1. Ac2 Na3 S6 Tb1 (C2/m): r2SCAN+rVV10 minimum Tb–S interatomic distance 2.78 angstrom, minimum Na–S interatomic distance 2.85 angstrom, minimum Ac–S interatomic distance 2.94 angstrom
2. KFeTc2O8 (C2/m): r2SCAN+U density of states at the Fermi level 0.29 per eV per atom
3. Ca1 Cu1 Zn2 (R3m): DFT-r2SCAN 400–700 nm absorption cross section per volume of a sphere in water in the small-particle limit 41 μm²/μm³, 700–1350 nm absorption cross section per volume of a sphere in water in the small-particle limit 4.2 μm²/μm³
4. Co4 Ga1 Zr1 (F-43m): DFT-r2SCAN Zr magnetic moment -0.34 μ_B, Co magnetic moment 1.81 μ_B, Ga magnetic moment 0.05 μ_B
5. HfZr2Ir2PdAl3 (Amm2): DFT-r2SCAN 400–700 nm absorption cross section per volume of a sphere in water in the small-particle limit 13 μm²/μm³, 700–1350 nm absorption cross section per volume of a sphere in water in the small-particle limit 4.5 μm²/μm³
6. Cs2RbGaO3 (C2/m): DFT-r2SCAN Cs 5p electron count per atom (filled states) 5.9, normalized first moment of the occupied Cs 5p projected density of states about the VBM -7.81 eV, Rb 4p electron count per atom (filled states) 6.0, normalized first moment of the occupied Rb 4p projected density of states about the VBM -10.41 eV, Ga 4s electron count per atom (filled states) 0.6, normalized first moment of the occupied Ga 4s projected density of states about the VBM -5.23 eV
7. TaIrCu (Imm2): DFT-r2SCAN CIE L* 75, CIELAB a* 1, CIE 1976 b* coordinate -3, CIELAB chroma C* 3
8. Bi4 Ca1 Mg2 Sr1 (I4mm): r2SCAN+rVV10 formation enthalpy -0.69 eV atom⁻¹
9. Pt1 Te1 (P4$_{2}$/mmc): r2SCAN+rVV10 ρλ along the worst axis 245 ×10⁻¹⁶ Ω m²
10. B1 C1 Ca3 Cl2 N1 (Pnma): DFT-r2SCAN K$_{0}$ 59 GPa
11. LiCaBO$_{3}$ (lithium calcium borate) (Pbca): DFT-r2SCAN lithium electric field gradient (V$_{zz}$) -0.164 ×10²¹ V/m², EFG asymmetry (Li) 0.64, abs(C$_{Q}$) for Li 0.158 MHz, Li NQR frequency ν$_{NQR}$ (highest line) 0.084 MHz, calcium electric field gradient (V$_{zz}$) 1.24 ×10²¹ V/m², EFG asymmetry (Ca) 0.47
12. Cs1 F6 Na1 Sn1 (P312): DFT-HSE06 computed smallest direct band-gap energy E$_{g}$,dir 7.83 eV, computed band gap with SOC 7.79 eV, computed smallest same-k valence-to-conduction gap with SOC 7.79 eV
13. Au2 Mg1 Sr8 (C2/m): DFT-r2SCAN density of states at the Fermi level 0.86 per eV per atom
14. Y2Pd3AgSi4 (P-4m2): DFT-r2SCAN interband ε$_{2}$ at 3 eV 10, interband ε$_{2}$ at 5 eV 7.3
15. Sr(IO$_{3}$)$_{2}$ (strontium iodate) (P-1): DFT-r2SCAN average partial charge on strontium by Bader partitioning 1.71 e, average partial charge on iodine by Bader partitioning 2.67 e, average partial charge on oxygen by Bader partitioning -1.18 e
16. Al8 Cu4 Hf1 (I4/mmm): DFT-r2SCAN position of the reflectivity dip 450 nm, reflectance at the local minimum of the reflection spectrum 60 %
17. Nb5Rh (Cmmm): DFT-r2SCAN ρλ along the worst axis 14.3 ×10⁻¹⁶ Ω m²
18. Rb3CaMn2Br9 (P-3m1): r2SCAN+U+rVV10 energy above the convex hull 29 meV atom⁻¹, crystallographic density D$_{x}$ 3.90 g/cc
19. PbTe (lead monotelluride) (P6$_{3}$/mmc): DFT-HSE06 computed energy band gap 0.55 eV; vs experimental value: PbTe (phase not stated): band gap = 0.32 eV (300 K, conduction band minimum at L)
20. Sc4NiPdCu2 (R-3m): DFT-r2SCAN density of states at the Fermi level 0.72 per eV per atom
21. Ce2Te7O17Br2 (P2/c): DFT-r2SCAN Te 5p electron count per atom (filled states) 1.9, normalized first moment of the occupied Te 5p projected density of states about the VBM -4.50 eV, Br 4p electron count per atom (filled states) 5.6, normalized first moment of the occupied Br 4p projected density of states about the VBM -0.86 eV, O 2p electron count per atom (filled states) 4.9, normalized first moment of the occupied O 2p projected density of states about the VBM -2.89 eV
22. Ca1 Cu1 O3 Sr1 (Imm2): r2SCAN shifted to the HSE06 gap computed optical absorption onset relative to E$_{g}$ 0.31 eV, photon energy at which the direct absorption coefficient reaches 10 μm⁻¹ 3.53 eV, 589 nm absorption coefficient due to k-conserving transitions 0.00 per μm, photovoltaic efficiency limit of a 0.5 μm film from direct optical transitions 1.0 %
23. Ni2CuSn (Fm-3m): DFT-r2SCAN Ni 3d contribution to N(E$_{F}$) in states per eV per Ni atom 0.62, Cu 3d contribution to N(E$_{F}$) in states per eV per Cu atom 0.12, Sn 5s contribution to N(E$_{F}$) in states per eV per Sn atom 0.052, Sn 5p contribution to N(E$_{F}$) in states per eV per Sn atom 0.38
24. Ag3 F12 Li1 Rb2 (R-3): DFT-r2SCAN minimum Ag–F interatomic distance 1.92 angstrom, minimum Li–F interatomic distance 2.02 angstrom, minimum Rb–F interatomic distance 2.87 angstrom